{"formula": "AlMnNiRu", "sg": "F4̄3m", "case": "neutral nickel vacancy defect (Vac_Ni), vs. pure elements, 32 atoms/cell", "xc": "r2SCAN meta-GGA", "E_form [eV]": 2.37}
{"formula": "Nb₅Pd₂", "sg": "I4/mmm", "case": "neutral hydrogen interstitial (Hᵢ), Nb-rich environment, 35 atoms per supercell", "xc": "r2SCAN+SOC", "remark": "doubtful: it includes the strain energy of another functional's geometry", "E_form [eV]": -0.36}
{"formula": "GeSiSn", "sg": "P3̄m1", "case": "neutral silicon on the tin site (Si_Sn), vs. pure elements, 24 atoms/cell", "xc": "WC", "remark": "doubtful: it includes the strain energy of another functional's geometry", "E_form [eV]": -0.18}
{"formula": "CdHg2SeTe2", "sg": "Cm", "case": "neutral Cd interstitial, 36-atom cell, from the pure elements", "xc": "PET-OMat-S (machine-learned potential)", "E_form [eV]": 0.88}
{"formula": "CaCu₂P₂Sr", "sg": "P3̄m1", "case": "neutral copper vacancy defect (Vac_Cu), vs. pure elements, 24 atoms/cell", "xc": "DFT (PBEsol)", "E_form [eV]": 0.70}
{"formula": "In6GaAlP8", "sg": "R3m", "case": "neutral In vacancy (site 5 of 6), 48-atom cell, from the pure elements", "xc": "DFT-LDA", "remark": "doubtful: it includes the strain energy of another functional's geometry", "E_form [eV]": 4.32}
{"formula": "Ge₁₅Si", "sg": "P1", "case": "neutral germanium vacancy defect (Vac_Ge) (site 8 of 15), Ge-rich environment, 32 atoms per supercell", "xc": "HSE06 hybrid DFT", "remark": "doubtful: it includes the strain energy of another functional's geometry", "E_form [eV]": 2.88}
{"formula": "InGa7Se4S4", "sg": "Pm", "case": "neutral Se vacancy (site 2 of 4), 32-atom cell, from the pure elements", "xc": "r2SCAN+D3(BJ)-ATM", "E_form [eV]": 3.18}
{"formula": "As₄In₇P₃", "sg": "Imm2", "case": "neutral hydrogen interstitial (Hᵢ), vs. pure elements, 28 atoms/cell", "xc": "PET-OMAD-S (machine-learned potential)", "E_form [eV]": 0.80}
{"formula": "InN₆Sc₃Y₂", "sg": "C2", "case": "neutral yttrium on the scandium site (Y_Sc) (site 1 of 3), vs. pure elements, 36 atoms/cell", "xc": "PET-OMat-S (machine-learned potential)", "E_form [eV]": 0.41}
{"formula": "CoRuP2", "sg": "P21/m", "case": "neutral P-on-Ru antisite, 32-atom cell, from the pure elements", "xc": "SOGGA", "remark": "doubtful: it includes the strain energy of another functional's geometry", "E_form [eV]": 2.26}
{"formula": "Au₂Nb₂Rh", "sg": "Immm", "case": "neutral niobium on the rhodium site (Nb_Rh), vs. pure elements, 35 atoms/cell", "xc": "r2SCAN meta-GGA", "E_form [eV]": 1.92}
{"formula": "NiScSi₃", "sg": "Cmmm", "case": "neutral silicon vacancy defect (Vac_Si) (site 3 of 3), vs. pure elements, 50 atoms/cell", "xc": "r2SCAN+rVV10", "E_form [eV]": 2.40}
{"formula": "I₆Na₂SnSr", "sg": "R3", "case": "neutral sodium vacancy defect (Vac_Na) (site 1 of 2), vs. pure elements, 40 atoms/cell", "xc": "DFT (PBEsol)", "E_form [eV]": 3.14}
{"formula": "Ag₆InSb", "sg": "Pmm2", "case": "neutral silver vacancy defect (Vac_Ag) (site 2 of 4), vs. pure elements, 32 atoms/cell", "xc": "PET-MAD-S 1.6 (machine-learned potential)", "E_form [eV]": 0.38}
{"formula": "GeSi₆Sn", "sg": "Amm2", "case": "neutral germanium vacancy defect (Vac_Ge), vs. pure elements, 64 atoms/cell", "xc": "r2SCAN+SOC", "remark": "doubtful: it includes the strain energy of another functional's geometry", "E_form [eV]": 3.55}
{"formula": "AgAu₄Ba₂Si₃", "sg": "P4̄m2", "case": "neutral silver on the gold site (Ag_Au) (site 2 of 3), vs. pure elements, 30 atoms/cell", "xc": "PET-OMAD-S (machine-learned potential)", "E_form [eV]": 0.50}
{"formula": "BeHg₃Te₄", "sg": "P4̄3m", "case": "neutral beryllium vacancy defect (Vac_Be), vs. pure elements, 32 atoms/cell", "xc": "PET-OMat-S (machine-learned potential)", "E_form [eV]": 1.15}
{"formula": "Pd2GeO6", "case": "neutral O vacancy (next to 2 Ge and 1 Pd) in a sheet, 27-atom cell, from the pure elements", "xc": "LAK", "remark": "doubtful: it includes the strain energy of another functional's geometry", "E_form [eV]": 2.49}
{"formula": "Ag₂S₂Sr", "sg": "I4₁/amd", "case": "neutral silver vacancy defect (Vac_Ag), vs. pure elements, 30 atoms/cell", "xc": "DFT (PBEsol)", "E_form [eV]": 0.99}
{"formula": "AuBa₂BrO₂", "sg": "R3̄m", "case": "neutral gold on the bromine site (Au_Br), vs. pure elements, 24 atoms/cell", "xc": "r2SCAN meta-GGA", "E_form [eV]": 3.58}
{"formula": "Cd7HgSe7Te", "sg": "P3m1", "case": "neutral H interstitial, 48-atom cell, from the pure elements", "xc": "SG4", "remark": "doubtful: it includes the strain energy of another functional's geometry", "E_form [eV]": 1.50}
{"formula": "BaRhO6I", "sg": "P312", "case": "neutral He interstitial, 27-atom cell, from the pure elements", "xc": "DFT (PBEsol)", "E_form [eV]": 0.27}
{"formula": "In₅PdZr", "sg": "P4/mmm", "case": "neutral palladium vacancy defect (Vac_Pd), vs. pure elements, 28 atoms/cell", "xc": "PET-OMAD-S (machine-learned potential)", "E_form [eV]": 1.28}